Calculated properties

Pt₂Pd [I4/mmm], neutral Pt vacancy, Pd-rich limit, 27-atom supercell by optB88-vdW (remark: doubtful: it includes the strain energy of another functional's geometry) => formation enthalpy 0.73 eV
CaGa2Al2 [P4/nmm] by WC => electronic density of states near the Fermi level (within about 0.2 eV) 0.217 states/eV per atom
Mg₃Cd₅Se₈ [Pm], neutral Se vacancy (site 1 of 6), relative to the pure elements, supercell of 32 atoms by PET-OMat-S (machine-learned potential) => formation enthalpy 2.79 eV
Ta3VN4 [P-6m2], (11-20) surface, 5.8 Å film by r2SCAN+D3(BJ) => total magnetic moment per atom 0.05 μB/atom
thiospinel Lu₂FeS₄, Br incorporated on the S sublattice, 1 out of 16 by PBEsol => electronic density of states near the Fermi level (within about 0.4 eV) 0.491 states/eV per atom, near-EF spin polarization -97.56 %, total spin magnetic moment of the cell 15.02 μB, maximum atom-resolved spin moment 3.151 μB
Mo₁₀B₅C [Cmme], middle pair by r2SCAN+D3(BJ)-ATM (remark: doubtful: it includes the strain energy of another functional's geometry) => pair association energy (negative favors association) 0.058 eV
RbMo₃Se₃ [P6₃/m], (0001) face, film 8.9 angstroms in thickness by LDA (remark: doubtful: it includes the strain energy of another functional's geometry) => surface energy γ 1.04 J m-2
MgY₂HfO₆ [R3], S incorporated on the O sublattice (site 1 of 2), 1 out of 24 by r2SCAN+D3(BJ) => substitutional energy 4.12 eV
Sr₂Pd₄AuGa₃ [P4̄m2] by optB88-vdW (remark: doubtful: it includes the strain energy of another functional's geometry) => E_form -0.71 eV atom⁻¹
YScAg₄ [Cmmm], neutral Ag vacancy (next to 5 Ag, 2 Sc and 3 Y), relative to the pure elements, supercell of 36 atoms by PBEsol => formation enthalpy 1.29 eV
Ni₂AgCu₅ [Pmm2], (110) face, film 10.4 angstroms in thickness by r2SCAN => mean nearest-neighbor separation 2.484 Å, film thickness (nucleus to nucleus) 8.861 Å, shortest interatomic distance 2.441 Å
TaNbGe [Pnma] by SevenNet-l3i5 (machine-learned potential) => E_form -0.37 eV atom⁻¹
Nb₂Tl₅S₄Br₉ [C2/m], Pb incorporated on the Tl sublattice (6-fold site), 1 out of 10 by HSE06 => substitutional energy 1.53 eV
Cs₂K₂ZnBiSb [R3m] by LDA => V/N 43.3 Å^3/atom
InGa₃Al₂N₆ [P31m], O incorporated on the N sublattice (next to 1 Al and 3 Ga), 1 out of 18 by PBEsol+D3 (remark: doubtful: it includes the strain energy of another functional's geometry) => substitutional energy -0.51 eV
Cu₃AlS₄ [I4̄2m], neutral Cu vacancy (site 2 of 2), relative to the pure elements, supercell of 40 atoms by optB88-vdW (remark: doubtful: it includes the strain energy of another functional's geometry) => formation enthalpy 1.49 eV